Crystal & Space group & System & Functional & Remark & Highest zone-center phonon [cm⁻¹] & measured \\
\hline
SnPtScLi & F$\bar{4}$3m & - & DFT-PBEsol & without LO-TO splitting & 371 & - \\
IrSF & P3m1 & at a pressure of 2 GPa & SevenNet-l3i5+D3(BJ) (machine-learned potential) & without LO-TO splitting & 438 & - \\
RhRbO$_{2}$ & R$\bar{3}$m & - & DFT-PBEsol & without LO-TO splitting & 498 & - \\
MgO2 & Pa-3 & -4.5% biaxial strain in the (001) plane, other dimensions held & DFT-PBEsol & without LO-TO splitting & 954 & - \\
rock-salt PbSe & Fm-3m & -1.2% uniaxial strain along [111] & N12 & without LO-TO splitting & 27 & unstrained PbSe (Fm-3m): zone-centre TO phonon 5.4 meV (far-infrared reflection) \\
AgZn2InSe4 & I-42m & on the lattice of AgZn2InS4 & PBEsol+D3(BJ) & without LO-TO splitting & 297 & - \\
Pd7Li & Fm-3m & - & PET-MAD-S 1.6 (machine-learned potential) & without LO-TO splitting & 319 & - \\
NbLaBa$_{2}$O$_{6}$ & I4/m & uniaxial strain ∥ [100]: +1.6%, transverse dimensions constant & DFT-PBEsol & without LO-TO splitting & 748 & - \\